{"formula": "tetragonal TiWSi", "sg": "I4mm", "xc": "r2SCAN meta-GGA", "phonon-limited resistivity at 300 K [μΩ cm]": 32.2}